DFT results

1. SnO$_{2}$ glass, reaction Sn-O + H2O → Sn-OH + H-O of one molecule with one Sn-O bond, at the transition state for one representative 2.04 Å Sn–O bond, attacked Sn coordinated by 7 O, leaving O by 3 Sn at 109° and 133° to that bond: r2SCAN+rVV10 (remark: a learned potential made the glass) r(Sn_attacked–O_leaving) 2.83 Å, distance between the attacked Sn and the O of the molecule 2.16 Å, distance d(O–H) between the molecule's O and the H being transferred 1.26 Å, distance between the leaving O and the transferred H 1.10 Å